Calculated properties

Q: What does DFT (r2SCAN) give for Mn5Pd6Cu [No. 71]?
A: The maximum local spin magnetic moment μ_spin within a sphere is 4.13 μB.

Task: estimate the DFT (r2SCAN) result for Ni6Ga3Al [No. 11].
Answer: bare plasma frequency ωpl 4.46 eV, square root of the mean-square Fermi velocity 3.77 ×10⁵ m/s, figure of merit ρ0λ 10.4 ×10⁻¹⁶ Ω m², minimum plasma frequency 3.62 eV, ωp,max 5.42 eV and ρ0λ along the best axis 7.51 ×10⁻¹⁶ Ω m²